Computed values

With transition-state theory on rev-vdW-DF2//r²SCAN+rVV10 (no better than guessing on published processes), we obtain for the initial uptake of tricarbonyl(2,3-dimethylbutadiene)ruthenium with no inhibitor on bare Ru(0001) compared with amorphous Si$_{3}$N$_{4}$ with 4.3 F and 4.3 NH per nm² (precursor pressure of 10 Pa) (remark: this method missed its lab check on sticking probabilities; first steps on ideal surfaces, not a film's selectivity; one patch of a glass that a learned potential made; the slab has a lower form; this approach missed its lab check on selectivity; uptake on Ru(0001) may be too high; uptake on fluorinated Si3N4 may be too high) a log10 of the uptake rate on Ru(0001) over that on fluorinated Si3N4 (150 °C) of 18.6, a log10 of the uptake rate on Ru(0001) over that on fluorinated Si3N4 (250 °C) of 15.9 and a log10 of the uptake rate on Ru(0001) over that on fluorinated Si3N4 (350 °C) of 14.1.